{"formula": "melt-quenched amorphous InGaZnO4 (quench rate 270 K/ps)", "case": "In atom (bonded to 5 O; to 6 O without the defect; 2.37 Å from the defect) at an O vacancy (charge +2; the missing O was bonded to 1 In, 1 Ga and 2 Zn; nearest metals In at 2.4 Å, Zn at 2.4 Å, Ga at 2.6 Å, Zn at 3.0 Å and Zn at 3.2 Å)", "xc": "HSE06 on r2SCAN geometries", "remark": "such values missed their lab check, which had only other elements; a learned potential made the glass", "quadrupole coupling C_Q of ¹¹⁵In [MHz]": 344}